Calculated properties

Compound & System & Theory & Remark & Shift of the vacuum level by the adsorbate (relative to the adsorbate-free surface) [eV] \\
\hline
non-crystalline SiO2 carrying 4.1 Si-CH3 terminations per nm² of surface & intact adsorbed OH, adsorbed at an areal density of 0.69/nm² & r2SCAN on r2SCAN+rVV10 geometries & one small patch, and a learned potential made the glass; at best metastable, as a reacted form is lower; a bond of the surface opens & 0.17 \\